With MACE-MPA-0 (machine-learned potential), we obtain for a Pb dopant on a Sc site (Pb(Sc)) (next to 4 S and 2 Se) in a sheet of Sc4S3Se3 (1 out of 8) a substitution energy E_sub of 3.5 eV.
Calculations on a Sb dopant on a S site (Sb(S)) in Ag2S (space group Cmcm, No. 63) (1 out of 8) with DFT (PBE) (remark: doubtful) yield a total magnetization of the cell of 0.164 μ_B and a maximum atom-resolved spin moment of 0.022 μ_B.